DFT results

r2SCAN meta-GGA predicts that an In atom (bonded to 5 O at 2.09 to 2.13 Å) in amorphous In-Zn oxide (In:Zn = 1:2) (defect-free, quenched sample 3) (remark: such values missed their lab check, which had only other elements; a learned potential made the glass) has an indium-115 quadrupolar coupling C_Q of 265 MHz and a quadrupolar asymmetry of 0.20. LAK on r2SCAN geometries gives an In atom (bonded to 6 O; 2.86 Å from the defect) at interstitial H (charge -1; as a hydroxyl; nearest metals Ga at 2.3 Å, Ga at 2.3 Å, Ga at 2.7 Å, In at 2.8 Å and In at 2.9 Å) in a-In–Ga–Zn–O with cation ratio In:Ga:Zn = 2:3:1 (remark: such values missed their lab check, which had only other elements; a learned potential made the glass; metals trap two of the electrons, and in HSE06 such forms are almost never as stable as charge +1) an indium-115 quadrupolar coupling C_Q of -160 MHz. r2SCAN meta-GGA gives an In atom (bonded to 6 O; 3.60 Å from the defect) at interstitial H (charge -1; as a hydroxyl; nearest metals Zn at 2.3 Å, Zn at 2.4 Å, Zn at 2.7 Å, In at 2.7 Å and In at 3.0 Å) in amorphous In-Zn-O with In:Zn = 2:1 (remark: such values missed their lab check, which had only other elements; a learned potential made the glass; it may ionize in a larger cell; metals trap two of the electrons, and in HSE06 such forms are almost never as stable as charge +1) an indium-115 quadrupolar coupling C_Q of 214 MHz and a quadrupolar asymmetry of 0.68. HSE06 on r2SCAN geometries predicts that an In atom (bonded to 5 O at 2.05 to 2.33 Å) in a-In–Ga–Zn–O with cation ratio In:Ga:Zn = 1:2:1 (sample 6, generated by quenching, no defect introduced) (remark: such values missed their lab check, which had only other elements; a learned potential made the glass) has an indium-115 quadrupolar coupling C_Q of -172 MHz. r2SCAN meta-GGA gives an In atom (with a share of the trapped electrons; neighbours O at 2.16, 2.18, 2.18 and 2.29 Å; nearest metal Zn at 2.65 Å; 2.1 Å from the defect) at an O vacancy holding one H (charge -1; as H on metal; the missing O was bonded to 1 In and 3 Zn; nearest metals Zn at 1.6 Å, Zn at 1.9 Å, In at 2.1 Å, Zn at 2.5 Å and Zn at 3.1 Å) in amorphous In-Zn-O with In:Zn = 1:5 (remark: such values missed their lab check, which had only other elements; a learned potential made the glass; it may ionize in a larger cell; metals trap two of the electrons, and in HSE06 such forms are almost never as stable as charge +1) an indium-115 quadrupolar coupling C_Q of -193 MHz and a quadrupolar asymmetry of 0.31. r2SCAN meta-GGA predicts that an In atom (bonded to 5 O; 3.64 Å from the defect) at an O vacancy holding one H (charge +1; as H on metal; the missing O was bonded to 3 In and 1 Zn; nearest metals In at 2.0 Å, In at 2.3 Å, Zn at 2.6 Å, In at 2.7 Å and In at 3.6 Å) in amorphous In-Zn-O with In:Zn = 1:3 (remark: such values missed their lab check, which had only other elements; a learned potential made the glass) has an indium-115 quadrupolar coupling C_Q of 311 MHz and a quadrupolar asymmetry of 0.75. r2SCAN meta-GGA predicts that an In atom (bonded to 4 O; 3.51 Å from the defect) at an O vacancy (charge 0; the missing O was bonded to 1 In and 2 Ga; nearest metals Ga at 1.5 Å, Ga at 1.7 Å, In at 2.3 Å, In at 3.5 Å and In at 3.6 Å) in amorphous In-Ga-O with In:Ga = 1:1 (remark: such values missed their lab check, which had only other elements; a learned potential made the glass) has an indium-115 quadrupolar coupling C_Q of 319 MHz and a quadrupolar asymmetry of 0.82. LAK on r2SCAN geometries predicts that an In atom (bonded to 5 O; 3.88 Å from the defect) at an O vacancy holding one H (charge +1; as H on metal; the missing O was bonded to 1 In, 2 Ga and 1 Zn; nearest metals Ga at 1.8 Å, Zn at 1.8 Å, In at 2.2 Å, Ga at 2.9 Å and In at 3.7 Å) in a-In–Ga–Zn–O with cation ratio In:Ga:Zn = 2:1:1 (remark: such values missed their lab check, which had only other elements; a learned potential made the glass) has an indium-115 quadrupolar coupling C_Q of -219 MHz. LAK on r2SCAN geometries gives an In atom (bonded to 5 O; 3.42 Å from the defect) at an O vacancy holding one H (charge -1; as H on metal; the missing O was bonded to 2 Ga and 1 Zn; nearest metals Ga at 1.4 Å, Zn at 1.9 Å, Ga at 2.3 Å, Ga at 3.0 Å and Zn at 3.4 Å) in amorphous InGaZnO₄ (a-InGaZnO₄) (remark: such values missed their lab check, which had only other elements; a learned potential made the glass; it may ionize in a larger cell; metals trap two of the electrons, and in HSE06 such forms are almost never as stable as charge +1) an indium-115 quadrupolar coupling C_Q of 140 MHz. r2SCAN meta-GGA gives an In atom (bonded to 6 O; 2.60 Å from the defect) at interstitial H (charge +1; as a hydroxyl; nearest metals In at 2.5 Å, In at 2.5 Å, In at 2.6 Å, In at 2.9 Å and Ga at 3.0 Å) in amorphous In-Ga oxide (In:Ga = 2:1) (remark: such values missed their lab check, which had only other elements; a learned potential made the glass) an indium-115 quadrupolar coupling C_Q of 280 MHz and a quadrupolar asymmetry of 0.64. r2SCAN meta-GGA gives an In atom (bonded to 6 O; 2.76 Å from the defect) at an O vacancy (charge +2; the missing O was bonded to 1 In, 2 Ga and 1 Zn; nearest metals Zn at 2.4 Å, Ga at 2.5 Å, In at 2.8 Å, Ga at 2.9 Å and Ga at 3.5 Å) in a-In–Ga–Zn–O with cation ratio In:Ga:Zn = 3:2:1 (remark: such values missed their lab check, which had only other elements; a learned potential made the glass) an indium-115 quadrupolar coupling C_Q of 269 MHz and a quadrupolar asymmetry of 0.89. r2SCAN meta-GGA gives an In atom (bonded to 6 O; 3.96 Å from the defect) at interstitial H (charge -1; as a hydroxyl; nearest metals Ga at 2.4 Å, Ga at 2.5 Å, In at 2.6 Å, In at 2.7 Å and Zn at 3.2 Å) in a-In–Ga–Zn–O with cation ratio In:Ga:Zn = 3:1:2 (remark: such values missed their lab check, which had only other elements; a learned potential made the glass; it may ionize in a larger cell; metals trap two of the electrons, and in HSE06 such forms are almost never as stable as charge +1; the sign means little, as η is near 1) an indium-115 quadrupolar coupling C_Q of 164 MHz and a quadrupolar asymmetry of 0.90. HSE06 on r2SCAN geometries gives an In atom (bonded to 6 O at 2.09 to 2.35 Å) in amorphous In-Ga-Zn oxide (In:Ga:Zn = 10:1:1) (defect-free, quenched sample 6) (remark: such values missed their lab check, which had only other elements; a learned potential made the glass) an indium-115 quadrupolar coupling C_Q of -187 MHz. r2SCAN meta-GGA predicts that an In atom (bonded to 6 O at 2.04 to 2.41 Å) in a-In–Ga–Zn–O with cation ratio In:Ga:Zn = 5:1:3 (sample 5, generated by quenching, no defect introduced) (remark: such values missed their lab check, which had only other elements; a learned potential made the glass) has an indium-115 quadrupolar coupling C_Q of 294 MHz and a quadrupolar asymmetry of 0.78. LAK on r2SCAN geometries predicts that an In atom (with a share of the trapped electrons; neighbours O at 2.15, 2.17, 2.18, 2.22 and 2.29 Å; nearest metal In at 2.94 Å; 1.89 Å from the defect) at an O vacancy with one H 2.5 Å away (charge -1; as H on metal; the missing O was bonded to 2 In and 2 Zn; the metals nearest to the vacant site are In at 1.6 Å, In at 1.9 Å, In at 2.5 Å, Zn at 2.5 Å and Zn at 2.8 Å) in a-In–Ga–Zn–O with cation ratio In:Ga:Zn = 5:1:6 (remark: such values missed their lab check, which had only other elements; a learned potential made the glass; it may ionize in a larger cell; metals trap two of the electrons, and in HSE06 such forms are almost never as stable as charge +1; includes a lasting rearrangement of the glass) has an indium-115 quadrupolar coupling C_Q of 96 MHz and a quadrupolar asymmetry of 0.65. HSE06 on r2SCAN geometries predicts that an In atom (bonded to 6 O at 2.07 to 2.36 Å) in amorphous In-Ga-O with In:Ga = 3:1 (sample 8, generated by quenching, no defect introduced) (remark: such values missed their lab check, which had only other elements; a learned potential made the glass) has an indium-115 quadrupolar coupling C_Q of 263 MHz. HSE06 on r2SCAN geometries gives an In atom (bonded to 5 O at 2.05 to 2.23 Å) in amorphous In-Zn oxide (In:Zn = 5:1) (defect-free, quenched sample 5) (remark: such values missed their lab check, which had only other elements; a learned potential made the glass; the sign means little, as η is near 1) an indium-115 quadrupolar coupling C_Q of 272 MHz. r2SCAN meta-GGA predicts that an In atom (bonded to 4 O; 3.00 Å from the defect) at an O vacancy holding two H (charge +2; as one H on metal and a hydroxyl; the missing O was bonded to 2 In and 2 Zn; nearest metals Zn at 1.9 Å, In at 2.1 Å, Zn at 2.6 Å, In at 3.0 Å and In at 3.6 Å) in amorphous In-Zn-O with In:Zn = 1:1 (remark: such values missed their lab check, which had only other elements; a learned potential made the glass) has an indium-115 quadrupolar coupling C_Q of -327 MHz and a quadrupolar asymmetry of 0.79. HSE06 on r2SCAN geometries predicts that an In atom (neighbours O at 2.08, 2.15, 2.16, 2.23 and 2.30 Å; H at 1.97 Å; nearest metal Ga at 3.06 Å; 1.97 Å from the defect) at an O vacancy holding one H (charge +1; as H on metal; the missing O was bonded to 3 In; nearest metals In at 2.0 Å, In at 2.1 Å, In at 2.3 Å, Zn at 2.8 Å and Ga at 3.3 Å) in a-In–Ga–Zn–O with cation ratio In:Ga:Zn = 3:1:1 (remark: such values missed their lab check, which had only other elements; a learned potential made the glass; includes a lasting rearrangement of the glass) has an indium-115 quadrupolar coupling C_Q of 134 MHz and a quadrupolar asymmetry of 0.32. r2SCAN meta-GGA gives an In atom (bonded to 4 O; to 5 O without the defect; 3.94 Å from the defect) at an O vacancy with one H 2.2 Å away (charge -1; as H on metal; the missing O was bonded to 2 Ga and 1 Zn; the metals nearest to the vacant site are Ga at 1.6 Å, Zn at 1.7 Å, Ga at 2.7 Å, Zn at 3.1 Å and Zn at 3.2 Å) in a-In–Ga–Zn–O with cation ratio In:Ga:Zn = 1:1:2 (remark: such values missed their lab check, which had only other elements; a learned potential made the glass; metals trap two of the electrons, and in HSE06 such forms are almost never as stable as charge +1; includes a lasting rearrangement of the glass) an indium-115 quadrupolar coupling C_Q of -315 MHz and a quadrupolar asymmetry of 0.22. HSE06 on r2SCAN geometries gives an In atom (bonded to 7 O; 3.56 Å from the defect) at an O vacancy (charge +2; the missing O was bonded to 2 Ga; nearest metals Ga at 2.2 Å, Ga at 2.7 Å, Ga at 2.9 Å, In at 3.4 Å and In at 3.5 Å) in amorphous In-Ga oxide (In:Ga = 1:2) (remark: such values missed their lab check, which had only other elements; a learned potential made the glass) an indium-115 quadrupolar coupling C_Q of -55 MHz. r2SCAN meta-GGA predicts that an In atom (bonded to 4 O; to 5 O without the defect; 2.27 Å from the defect) at an O vacancy with one H 4.2 Å away (charge -1; as H on metal; the missing O was bonded to 1 In and 2 Ga; the metals nearest to the vacant site are Zn at 1.7 Å, In at 1.8 Å, In at 2.3 Å, In at 2.4 Å and Ga at 3.5 Å) in amorphous In-Ga-Zn oxide (In:Ga:Zn = 4:1:1) (remark: such values missed their lab check, which had only other elements; a learned potential made the glass; metals trap two of the electrons, and in HSE06 such forms are almost never as stable as charge +1) has an indium-115 quadrupolar coupling C_Q of 276 MHz and a quadrupolar asymmetry of 0.49. HSE06 on r2SCAN geometries gives an In atom (bonded to 6 O at 2.05 to 2.48 Å) in a-In–Ga–Zn–O with cation ratio In:Ga:Zn = 2:1:2 (sample 7, generated by quenching, no defect introduced) (remark: such values missed their lab check, which had only other elements; a learned potential made the glass) an indium-115 quadrupolar coupling C_Q of -330 MHz. LAK on r2SCAN geometries predicts that an In atom (bonded to 5 O; to 6 O without the defect; 3.33 Å from the defect) at interstitial H (charge +1; as a hydroxyl; nearest metals In at 2.6 Å, Ga at 2.6 Å, In at 2.7 Å, In at 3.1 Å and In at 3.2 Å) in a-In–Ga–Zn–O with cation ratio In:Ga:Zn = 2:1:3 (remark: such values missed their lab check, which had only other elements; a learned potential made the glass; includes a lasting rearrangement of the glass) has an indium-115 quadrupolar coupling C_Q of -361 MHz.